Task: estimate the DD-r2SCANH result for CsAu (P-6m2).
Answer: theoretical smallest direct gap 3.589 eV

Q: What does HSE06 give for ScInAl2N4 (R3m) ((0001) in-plane biaxial strain of +1.5%, no out-of-plane cell relaxation)?
A: The theoretical smallest direct gap is 3.678 eV.